DFT results

formula  case  functional  remark  F coordination number
excess fluorine atom in a-W2N  ground-state site, average across supercells  DFT-r2SCAN  a most stable site has a host atom moved to another place, and a lower one may have been missed; a learned potential made the glass  4.3